Simulation summary

cadmium diarsenide (CdAs₂) [P6₃/mmc] by optB86b-vdW → formation energy 0.1 eV per atom; vs experiment: CdAs2 (I4122): formation enthalpy = -18 kJ/mol
Mg2PtSi [P63/mmc] by r2SCAN → formation energy -0.7 eV per atom